DFT results

NaAuSi (Imma) by r2SCAN+rVV10 => D_calc 6.23 g/cm^3, E_coh per atom 3.39 eV per atom, N(EF) 0.131 per eV per atom